DFT results

compound & symmetry & method & incompressibility [GPa] \\
\hline
LaMn2Si2 & I4/mmm, No. 139 & r²SCAN & 87 \\
β-tellurium trioxide & - & r²SCAN & 112 \\